Simulation summary

r²SCAN on r²SCAN+rVV10 geometries gives a surface Al atom (bonded to 3 N, and to Cl of the adsorbate; 0.1 Å below the adsorbate-free surface's top heavy atom; one of 2 alike) beside intact adsorbed SiH2Cl2 on clean AlN(10-10) surface (adsorption density 1.08 nm⁻²) (remark: at best metastable, as a reacted form is lower) a Bader charge on Al in the ground state of 2.37 e and an Al Bader charge (core-hole state, incl. hole charge) of 2.57 e. RPBE//rev-vdW-DF2 predicts that the reaction MoCp2* + O* → Mo(cyclo[CCHCHCHCH])(Cp)* + OH* on Mo(110) has a ΔE‡ from the separately adsorbed reactants of 1.65 eV. DFT-r2SCAN gives SiGe (F-43m) with Ga replacing 3.12% of the Ge atoms (7.3×10²⁰ cm⁻³) (ordered alloy, periodic dopants in charge state q = 0, undoped lattice parameters from r2SCAN, w/o SOC) (remark: not checked against measurements) an ε<sub>v</sub> − ε<sub>F</sub> of 0.289 eV and a Fermi level position below the conduction band minimum of 1.015 eV. ωB97M-V//ωB97X-D3(BJ) gives the gas-phase ion-pair formation e⁻ + WOF4(OMe2) → WOF4⁻ + Me2O⁺ + e⁻ (remark: not checked against measurements) a thermodynamic energy threshold E<sub>thr</sub> at 0 K of 8.17 eV. DFT-PBEsol predicts that the band of the antisymmetric Ge-H stretch of GeH3 bonded to Si (mixed with the antisymmetric Ge-H stretch of GeH3 bonded to Ge; 2 modes per cell) at the reacting site after the step Ge2H6(g) → GeH3* + GeH3* (at neighbouring atoms of two dimers in one row (bare Si and bare Ge)) on H/Si(001)-(2×1) (fully covered apart from the reacting sites) (computational cell 2.4 nm² in area) (remark: not checked against measurements; the product may have lower forms) has an IR intensity per cell with the field normal to the surface of 0.8 km/mol. DFT-r2SCAN predicts that a near-interface Si dangling-bond defect (two Ge neighbors, one O neighbor) in HfO<sub>2</sub>/SiO<sub>2</sub>/strained Si<sub>0.75</sub>Ge<sub>0.25</sub>(001) (lattice-matched in plane to Si) (0.4 Å into the Si0.75Ge0.25 from interface 4, the lower (001) face of Si0.75Ge0.25 against SiO2, total charge 0, reaction: Si-F + H2O → Si-OH + HF) (remark: one path at one site in one model; only H's modes are counted; not checked against measurements) has a zero-point energy contribution to the forward reaction barrier for hydrogen (¹H) of -0.142 eV, a ZPE(TS) − ZPE(initial state), D isotope of -0.100 eV, a ΔZPE of the reverse barrier with hydrogen of -0.091 eV, a ZPVE correction to the reverse reaction barrier with D of -0.064 eV, a change in reaction energy due to zero-point energy, for hydrogen of -0.051 eV and a reaction ZPE change, products minus reactants, with D of -0.036 eV. one-shot HSE06 on r²SCAN+rVV10 orbitals and geometries predicts that a self-standing TiO<sub>2</sub>(100) film of 6 cationic layers derived from the bulk brookite structure (indices based on a 9.2 × 5.4 × 5.1 Å unit cell, +2% in-plane biaxial strain, no adsorbates) (remark: not checked against measurements; one-shot gaps come out too wide in this compound; the k-mesh can miss a band edge) has an EA (average of both surfaces) of 4.59 eV and a calculated E<sub>gap</sub> (counting any surface states) of 4.23 eV. harmonic transition-state theory on rev-vdW-DF2 gives the reaction CH3CH* → CH3C* + H* on Al/Co-terminated CoAl(110) (remark: this method missed its lab check on barriers) a log10 of the rate constant of the forward reaction in s⁻¹ at 200 °C of 13.0, a log10 of the rate constant of the forward reaction in s⁻¹ at 300 °C of 13.0, a log10 of the rate constant of the forward reaction in s⁻¹ at 400 °C of 13.0 and a base-10 logarithm of the per-site reverse rate constant in s⁻¹ at 300 °C and unit coverages of 5.3. ωB97M-V//r²SCAN+rVV10 gives thiophene adsorbed on α-cristobalite SiO2(101) with 2.4 OSiMe3 and 2.4 OH per nm² (not dissociated, surface concentration 0.61E14 cm-2) (remark: not checked against measurements; one of several forms of this termination) an E<sub>ad</sub> (negative values indicate attraction to the surface) of -0.57 eV. a mean-field microkinetic model on rev-vdW-DF2 (worse than guessing on published processes) gives PtSi growth on Si-terminated PtSi(011) (unit cell with b < a < c) by thermal ALD with Pt(CH<sub>3</sub>)<sub>2</sub>(CO)<sub>2</sub> dosed first and SiH<sub>2</sub>Cl<sub>2</sub> second (doses: 10 Pa for 2 s then 100 Pa for 10 s, with 5 s purges) (remark: this model missed its lab check; growth from the precursor alone may be false; the model has no sink for the precursor's carbon, so any that stays limits growth; saturation is unsure, as dense layers rebuild the surface; by-products leave only because the model's crowding weakens their binding; unlimited, CVD-like growth from an endless supply of gas, off the film's composition, with solid C favoured) a net growth per cycle of platinum at a deposition temperature of 400 °C of 4.9 atoms/nm² and a net growth per cycle of silicon at a deposition temperature of 400 °C of 0.014 atoms/nm². ωB97M-V//ωB97X-D3(BJ) gives gaseous CH2FI (name: fluoroiodomethane) an I 5p contribution to the orbital from which the electron is removed in vertical ionisation of 96 % and an RMS radius of the orbital vacated by vertical ionization of 1.5 angstrom. DFT-HSE06 predicts that monoclinic (P21/c) Hf0.5Zr0.5O2 with Si on 6.25% of the cation sites (stress-free, one quasi-random Hf15Zr15Si2O64 cell) (remark: not checked against measurements) has a calculated E<sub>gap</sub> (counting any defect levels) of 5.62 eV. DFT-r2SCAN predicts that C at the (10-11)[1-210] symmetric tilt grain boundary in hcp Ru (substituting on the most compressed Ru site, one solute atom per 0.66 nm²) (remark: this method missed its lab check) has an impurity segregation energy, bulk Ru interstitial site as zero (negative = exothermic segregation) of 0.94 eV. TASK on r²SCAN geometries gives tetragonal SnO<sub>2</sub> (P42/mnm) with 6.25% of the Sn atoms replaced by As (1.7×10²¹ cm⁻³) (non-SOC calculation, ordered array of neutral impurities, host at its undoped r2SCAN lattice constants) (remark: the same calculation in HSE06 missed its lab check) a calculated ΔE<sub>g</sub> on doping (host-like band edges) of -0.609 eV. RPBE on r²SCAN geometries predicts that B at an Ta site in a-Ta<sub>50</sub>Si<sub>20</sub>N<sub>30</sub> (unweighted average over sites) (remark: not checked against measurements; a learned potential made the glass) has a substitution energy relative to bulk B and bulk Ta of 1.74 eV. DFT-HSE06 predicts that P21/c HfO<sub>2</sub> with 12.5% of the cations replaced by Cr, charge-balanced by O vacancies at 3.12% site concentration (cell and ions relaxed to zero stress, single Hf<sub>28</sub>Cr<sub>4</sub>O<sub>62</sub> SQS cell) (remark: not checked against measurements) has a calculated E<sub>gap</sub> (counting any defect levels) of 3.58 eV. r²SCAN+rVV10 gives polar orthorhombic (Pca21) HfO<sub>2</sub> with Al on 12.5% of the cation sites and compensating vacancies on 3.12% of the O sites ((001) growth plane, -2% biaxial strain, disorder represented by a single quasi-random Hf<sub>28</sub>Al<sub>4</sub>O<sub>62</sub> supercell) (remark: a more distorted form of the stress-free polar phase is lower) a ⟨Z*⟩ of Al of 3.30 e, a ⟨Z*⟩ of Hf of 5.11 e and a ⟨Z*⟩ of O of -2.52 e. r²SCAN+rVV10 gives the etch step (*Ge)2GeCl2 → the surface without it + GeCl2(g) (GeCl2 leaving; once the site has reacted with 1 HCl) on Ge(100)-(2×1) passivated with one Cl per dimer atom (two per dimer) (periodic surface cell, 1.28 nm² in area) (remark: this method missed its lab check on desorption; includes the strain of a crowded layer) a reaction energy including product desorption of 1.83 eV and an E<sub>des</sub> of the gaseous product of 0.64 eV. DFT-r2SCAN predicts that RuAl (CsCl prototype), Σ5 (310)[001] symmetric tilt GB, Ta on Al site (one solute per 0.84 nm² of boundary area) (remark: not checked against measurements) has an E<sub>seg</sub>,min (from a substitutional site in bulk RuAl, negative if bound) of 0.32 eV. r²SCAN+rVV10 gives Al-doped Rh(111) with 0.25 ML Al substituted in the surface layer (remark: the program warned about an electronic state; the slab's magnetism may be an artefact; the added element's arrangement is assumed) a vacuum work function of 5.09 eV. PBE0-D3(BJ) on r²SCAN+rVV10 geometries predicts that the reaction B-C + H2O → B-OH + H-C of one molecule with one B-C bond in non-crystalline SiBCN with 8 atom % H (represented by Si<sub>28</sub>B<sub>24</sub>N<sub>54</sub>C<sub>8</sub>H<sub>10</sub>) (for cleavage of one typical 1.61 Å bond between the attacked B center with 2 N and 1 C ligands and a leaving C shared by 1 B and 3 Si at 102, 110 and 132 degrees to that bond) (remark: the same calculation in r2SCAN+rVV10 missed its lab check on reaction energies; the glass is a bond-switching model; this glass's gap and easiest reactions may be those of defects) has an overall reaction energy from the free gas molecule and guest-free glass to the product (negative if downhill) of -0.97 eV. r²SCAN+rVV10 predicts that the reaction [C2H3O2]* + Ru(tmm)(CO)3 → [C2H3O2]Ru(tmm)(CO)2* + CO (Ru(tmm)(CO)3 = tricarbonyl(trimethylenemethane)ruthenium) at a full inhibitor layer of acetic acid (bound by AcOH + OH* → C2H3O2* + H2O; 3.4 per nm²), less one molecule per cell, on amorphous WO<sub>3</sub> with 4.1 OH/nm² (model of the native oxide on W) (1.46 nm² of surface per supercell) (remark: an unconfirmed saddle; one patch of a glass that a learned potential made) has a reacting Ru···O separation at the transition state of 2.63 angstrom and a reacting Ru···C separation at the transition state of 2.76 angstrom. PBEsol on rescaled r²SCAN geometries gives a free-standing 1.55 nm diameter [110] nanowire of Al3Sc (Pm-3m) (64 atoms per repeat, as Al48Sc16) (remark: not checked against measurements) an energy ΔE above the bulk crystalline phase (T = 0 K) of 0.433 eV atom⁻¹ and an excess energy per unit nominal surface area at 0 K of 1.59 J/m2. r²SCAN with semicore states gives an O atom (bonded to 2 Ga and 1 Zn at 1.83 to 1.98 Å) in amorphous 1:3:2 indium-gallium-zinc oxide (defect-free, melt-quenched sample 5) (remark: such values missed their lab check; a learned potential made the glass) an oxygen-17 quadrupolar coupling C_Q of 5.18 MHz.